Computed values

At the DFT (PBE) level, a substitutional Ag impurity at the Si site (AgSi) (site 2 of 2) in monoclinic GeSi₃O₈ (C2) (1 in 6) shows an average bond length at the dopant site (4 nearest neighbors) of 1.980 Å and a lattice volume change on a per-atom basis of 0.631 %.

According to DFT (PBEsol), cubic WSi₃C₄ (P-43m) has a density of states within about 0.4 eV of the Fermi energy of 0.520 states/eV per atom, a Hill shear modulus of 100.7 GPa, a polycrystalline Young's modulus (Hill) of 260.0 GPa, a highest zone-center phonon frequency of the computed cell of 817.2 cm-1, an energy relative to the composition-weighted average of SiC and WC in their F-43m forms of 324.4 meV per atom and a νH of 0.292.